{"formula": "BiCd2Ag3O6(010) surface", "sg": "C2/m", "case": "d_slab = 10.1 Å", "xc": "HSE06", "computed E_g [eV]": 1.03}
{"formula": "Zn4Ba3Ge2(010) surface", "sg": "C2/m", "case": "d_slab = 4.4 Å", "xc": "r²SCAN+SOC", "near-Fermi-level density of states (DOS, window half-width ≈ 0.2 eV) [states/eV per atom]": 0.397}
{"formula": "CoGe2", "sg": "C2/m", "case": "(100) surface, 3.6 Å film", "xc": "r2SCAN", "remark": "doubtful", "near-Fermi-level density of states (DOS, window half-width ≈ 0.2 eV) [states/eV per atom]": 0.659}
{"formula": "FeNa2GeS4", "sg": "I-4", "case": "neutral sodium self-interstitial (Na_{i}), 32-atom simulation cell", "xc": "PBEsol", "computed gap between the highest occupied and lowest unoccupied levels [eV]": 0.000}